Computed values

Y2CS [R3m] (-2.25% biaxial strain in the (11-20) plane) was studied in r²SCAN, where its V/N equals 18.6 Å^3/atom.
Ga2BNSb2 [Imm2] was studied in PBEsol, where its V/N equals 17.9 Å^3/atom.